r2SCAN+rVV10 gives AgAl(CO3)(OH)2 [Imma] an EST (hole) of 0.98 eV and a hole polaron level above the VBM of 2.34 eV.